DFT results

Within r2SCAN+rVV10, a free-standing (101) film of 8 cation layers cut from polar orthorhombic (Pca21) HfO2 (polar axis c, with 2 × (O replaced by 2 F) on each face per 36 Å² cell) (remark: not checked against measurements) is found to have an E_rel of the parent crystal (reference: bulk monoclinic P21/c) of 44.8 meV per cation.

Within LDA on r2SCAN+rVV10 geometries, a free-standing (011) film of 8 cation layers cut from polar orthorhombic (Pca21) ZrO2 (polar axis c, 1×2 cell, with 3 × (F⁻ added on the positive face and O replaced by F on the negative face) per 76 Å² cell) (remark: not checked against measurements) is found to have an E_rel of the parent crystal (reference: bulk monoclinic P21/c) of 40.1 meV per cation.

a polar o-phase (Pca21) Hf0.5Zr0.5O2 (011) film with 10 layers of metal ions and vacuum on both sides (P ∥ c, alternating Hf/Zr planes, unpassivated) was studied in LDA on r2SCAN+rVV10 geometries (remark: not checked against measurements), where its E_rel of the parent crystal (reference: bulk monoclinic P21/c) equals 43.3 meV per cation.